Simulation summary

According to r2SCAN+rVV10, the reaction Si-C + NH3 → Si-NH2 + H-C of one molecule with one Si-C bond in a-SiBCN containing 8 at.% H (Si28B24N54C8H10 cell) (transition-state geometry for breaking one typical 1.82 Å bond joining the target Si (neighbors: 3 N, 1 C) to the leaving C (neighbors: 2 B, 2 Si, angles to this bond 104°, 111° and 119°)) (remark: the glass is a bond-switching model; other bonds change too) has a Bader charge on Si at the site of attack of 3.03 e, a Bader charge q(C) of the leaving atom of -2.51 e, a Bader charge of the molecule-derived N of -1.58 e and a Bader effective charge of the H atom that undergoes transfer of 0.38 e.
According to r2SCAN+rVV10, the reaction Si-C + H2O → Si-OH + H-C of one molecule with one Si-C bond in hydrogenated amorphous silicon-carbon alloy (a-SiC:H) with 42 at.% H (model composition Si40C44H60) (at one 1.9 Å bond picked for a low transition state, with the attacked Si bonded to 4 C, and the leaving C to 4 Si at angles of 86°, 121° and 122° to the bond, before the molecule comes) (remark: the glass is a bond-switching model) has a Bader charge on Si at the site of attack of 2.72 e and a Bader charge q(C) of the leaving atom of -2.68 e.
According to r2SCAN+rVV10, the reaction Si-N + HF → Si-F + H-N of one molecule with one Si-N bond in silicon-rich amorphous SiN:H containing 13 at.% hydrogen (modeled as Si52N56H16) (at one 1.71 Å bond picked as typical, with the attacked Si bonded to 1 H and 3 N, and the leaving N to 3 Si at angles of 115° and 118° to the bond, in the product) (remark: the glass is a bond-switching model; the attacked bond doesn't fully break) has a Bader charge on Si at the site of attack of 3.02 e, a Bader charge q(N) of the leaving atom of -2.04 e, a Bader charge of the molecule-derived F of -0.87 e and a Bader effective charge of the H atom that undergoes transfer of 0.46 e.
At the r2SCAN+rVV10 level, the reaction Si-OH + H2O → Si-OH + H2O of one molecule with one Si-OH bond in amorphous SiO2 with one OH group to six Si (modelled as Si36O75H6) (at one 1.62 Å bond picked for a low product, with the attacked Si bonded to 4 O, and the leaving O to 1 H and 1 Si at an angle of 116° to the bond, at the transition state) (remark: the glass is a bond-switching model; leaves out any barrier to the bond's final parting) shows a Bader charge on Si at the site of attack of 3.27 e, a Bader charge q(O) of the leaving atom of -1.38 e, a Bader charge of the molecule-derived O of -1.39 e and a Bader effective charge of the H atom that undergoes transfer of 0.64 e.